{"compound": "C6H4Cl2CuN2S", "space_group": "P21/m", "method": "r2SCAN+rVV10", "electron mass (at 5° from [101]) [m_e]": 31, "electron mass (at 20° from a) [m_e]": 46}
{"compound": "Mn2SnF6", "space_group": "P-31m", "method": "r2SCAN+U", "electron mass (in the ab plane) [m_e]": 0.78, "electron mass (along c) [m_e]": 0.67}
{"compound": "(H3O)I·2H2O", "space_group": "Cc", "method": "r2SCAN+rVV10", "electron mass (along b) [m_e]": 0.34, "electron mass (at 2° from c) [m_e]": 0.35, "electron mass (at 2° from the normal to the bc plane) [m_e]": 0.37}
{"compound": "NaGaP", "space_group": "C2/m", "method": "r2SCAN", "electron mass (along b) [m_e]": 0.15, "electron mass (at 2° from a) [m_e]": 0.22, "electron mass (at 2° from the normal to the ab plane) [m_e]": 0.50}
{"compound": "KCe(CO3)2", "space_group": "C2/c", "method": "r2SCAN+U", "electron mass (along [101]) [m_e]": 27}
{"compound": "K2U3O8(IO3)4", "space_group": "P-1", "method": "r2SCAN", "electron mass (along a) [m_e]": 13}
{"compound": "GeO", "space_group": "I4/m", "method": "r2SCAN+rVV10", "electron mass (in the ab plane) [m_e]": 2.9, "electron mass (along c) [m_e]": 0.37}
{"compound": "CsInCl2", "space_group": "C2/m", "method": "r2SCAN+rVV10", "electron mass (along b) [m_e]": 0.42, "electron mass (at 23° from the normal to the bc plane) [m_e]": 1.0, "electron mass (at 19° from [10−1]) [m_e]": 5.2}
{"compound": "KSi2N3", "space_group": "Cmc21", "method": "r2SCAN", "electron mass (along a) [m_e]": 0.47, "electron mass (along c) [m_e]": 0.78, "electron mass (along b) [m_e]": 0.98}
{"compound": "ZnSeBr", "space_group": "P2/m", "method": "r2SCAN+rVV10", "electron mass (at 4° from [101]) [m_e]": 0.45, "electron mass (along b) [m_e]": 0.58, "electron mass (at 4° from [10−1]) [m_e]": 0.67}
{"compound": "Ni(NO3)2", "space_group": "R-3", "method": "r2SCAN+U", "electron mass (in the ab plane) [m_e]": 27, "electron mass (along c) [m_e]": 24}
{"compound": "TlAgZrSeS2", "space_group": "P21/m", "method": "r2SCAN", "electron mass (along b) [m_e]": 0.79, "electron mass (at 5° from [101]) [m_e]": 4.5, "electron mass (at 3° from [10−1]) [m_e]": 20}
{"compound": "C9H6N2O5", "space_group": "P-1", "method": "r2SCAN+rVV10", "electron mass (at 5° from c) [m_e]": 3.4, "electron mass (at 6° from the normal to the bc plane) [m_e]": 5.4, "electron mass (at 5° from the normal to the ac plane) [m_e]": 42}
{"compound": "CuHgPO4", "space_group": "C2/m", "method": "r2SCAN", "electron mass (along b) [m_e]": 3.3, "electron mass (at 5° from a) [m_e]": 3.7, "electron mass (at 5° from the normal to the ab plane) [m_e]": 40}
{"compound": "Tl2CuMnS4", "space_group": "Fddd", "method": "r2SCAN", "electron mass (along a) [m_e]": 1.1, "electron mass (along b) [m_e]": 1.3, "electron mass (along c) [m_e]": 3.6}
{"compound": "FrK4Cl5", "space_group": "Immm", "method": "r2SCAN+rVV10", "electron mass (along a) [m_e]": 0.41, "electron mass (along b) [m_e]": 0.44, "electron mass (along c) [m_e]": 0.50}
{"compound": "Er2Zn(SO4)2(TeO3)2", "space_group": "P-1", "method": "r2SCAN", "electron mass (at 5° from [11−1]) [m_e]": 1.2, "electron mass (at 24° from [1−11]) [m_e]": 4.8, "electron mass (at 4° from [1−1−1]) [m_e]": 15}
{"compound": "Ag2RhV2S6", "space_group": "P-1", "method": "r2SCAN", "electron mass (at 6° from [1−10]) [m_e]": 3.1, "electron mass (at 11° from [11−1]) [m_e]": 3.5, "electron mass (at 9° from [101]) [m_e]": 6.3}
{"compound": "Ca2Ag3RuO6", "space_group": "C2/m", "method": "r2SCAN", "electron mass (along a) [m_e]": 1.7, "electron mass (along b) [m_e]": 1.9, "electron mass (normal to the ab plane) [m_e]": 4.5}
{"compound": "RbHgClF2", "space_group": "P4/mmm", "method": "r2SCAN", "electron mass (in the ab plane) [m_e]": 0.35, "electron mass (along c) [m_e]": 0.23}
{"compound": "LiBa2GaSe4", "space_group": "P21/m", "method": "r2SCAN+rVV10", "electron mass (at 2° from c) [m_e]": 0.36, "electron mass (at 2° from the normal to the bc plane) [m_e]": 0.44, "electron mass (along b) [m_e]": 0.67}
{"compound": "Ba6Rh5O15", "space_group": "R32", "method": "r2SCAN", "electron mass (in the ab plane) [m_e]": 31, "electron mass (along c) [m_e]": 14}
{"compound": "C4H24B2MgN4", "space_group": "P21212", "method": "r2SCAN+rVV10", "electron mass (along a) [m_e]": 0.88, "electron mass (along c) [m_e]": 1.0, "electron mass (along b) [m_e]": 1.6}
{"compound": "LiC3O3N3H3Cl", "space_group": "R3m", "method": "r2SCAN+rVV10", "electron mass (in the ab plane) [m_e]": 3.3, "electron mass (along c) [m_e]": 5.6}